First-principles data

[RPBE//rev-vdW-DF2] conversion of H₂O* + O* into 2 OH* on the Rh(211) slab (remark: the barrier may be too low, as DFT didn't follow the whole path; a lower minimum lies just before the saddle): activation barrier from the separately adsorbed reactants = 0.27 eV